PBEsol predicts that polar orthorhombic ZrO2 with Ti substituting for 6.25% of the cations ((001) thin film under +1% epitaxial strain, equal biaxial, one Zr30Ti2O64 SQS supercell, single-domain, Cartesian 1 along the longest lattice vector of the polar cell, 3 along +P with fluorite as the zero of polarization) (remark: not checked against measurements) has a piezoelectric modulus d33,f of a laterally clamped film along the surface normal of -6.48 pm/V.
r2SCAN predicts that interstitial C at the (114)[1-10] symmetric tilt grain boundary in C11b WSi2 (one solute atom per 0.82 nm²) (remark: not checked against measurements) has an interstitial segregation energy from bulk WSi2 at the lowest-energy segregation site (negative if exothermic) of -3.03 eV.
harmonic transition-state theory on r²SCAN+rVV10//rev-vdW-DF2 gives the elementary step COOH* + * → CO2* + H* on RuAl(100) with Al termination (remark: the same calculation in rev-vdW-DF2 missed its lab check on barriers) a log10 of the forward rate coefficient in s⁻¹ at 200 °C of 1.6, a log10 of the forward rate coefficient in s⁻¹ at 300 °C of 3.5, a log10 of the forward rate coefficient in s⁻¹ at 400 °C of 4.8 and a log₁₀(k_−1/s⁻¹), reverse step, per site with θ = 1 for each reacting adsorbate, T = 300 °C of -3.0.
transition-state theory on r²SCAN+rVV10 gives the reaction Y-O + H2O → Y-OH + H-O of one molecule with one Y-O bond in Y2Si2O7 (amorphous) (for one 2.32 Å bond chosen for a low-energy transition state, attacked Y bonded to 8 O, leaving O bonded to 1 Si and 2 Y at 100° and 163° to that bond) (remark: not checked against measurements; a learned potential made the glass; other bonds change too; the attacked bond doesn't fully break; no tunnelling or back reaction) a log10 of the pre-exponential factor in s⁻¹ at 25 °C, including the zero-point contribution of 14.5, a log10 of the pre-exponential factor in s⁻¹ at 400 °C, including the zero-point contribution of 13.6 and a log10 of the pre-exponential factor in s⁻¹ at 900 °C, including the zero-point contribution of 13.3.
r2SCAN predicts that a Zn atom (neighbours O at 1.95, 2.01, 2.05 and 2.26 Å; nearest metal Ga at 2.81 Å; 1.78 Å from the defect) at an O vacancy (charge +1; the missing O was bonded to 2 Ga and 1 Zn; nearest metals Zn at 1.8 Å, Ga at 1.8 Å, Ga at 2.3 Å, Zn at 3.5 Å and In at 3.6 Å) in amorphous In-Ga-Zn-O (In:Ga:Zn = 1:4:1) (remark: not checked against measurements; a learned potential made the glass; the isotropic part lacks core polarization; this form is never the stable one in HSE06) has an A_iso(⁶⁷Zn) of 146 MHz, a smallest-magnitude principal value of the ⁶⁷Zn hyperfine tensor of 136 MHz, an intermediate-magnitude principal value of the ⁶⁷Zn hyperfine tensor of 137 MHz and a largest-magnitude ⁶⁷Zn A-tensor principal component of 165 MHz.
PBEsol gives t-phase Hf0.25Zr0.75O2 (space group P42/nmc) with 3.12 cation% Ce (cell and ions relaxed to zero stress, single Zr24Hf7CeO64 SQS cell) a shortest pseudocubic lattice parameter of 5.074 Å, a median of the three pseudocubic lattice parameters of 5.075 Å and a max(a_pc, b_pc, c_pc) of 5.183 Å.
r2SCAN predicts that Si on Ga's site next to Si on Ga's site in InGaZnO4 in P2/m (Ga and Zn ordered in rows, charge +2, Ci but nearly C2h symmetry, local vibrational mode: the 6th highest of 8) has a fractional contribution to the mode's kinetic energy from the larger contributor of 2 oxygen atoms 1.66 Å from the defect's silicon of 0.36, a KE(O)/KE(mode) for O at 1.66 Å from defect Si (lower ratio of 2 such atoms) of 0.35, a proportion of the vibrational mode's kinetic energy carried by the other atom of the defect's Si pair of 0.13 and a kinetic energy distribution (KED) fraction for one of the two Si atoms in the defect of 0.13.
ωB97M-V without VV10//ωB97X-D3(BJ) gives gaseous Hf(SMe)4 (name: tetrakis(methanethiolato)hafnium) a dipole moment of 0.02 D.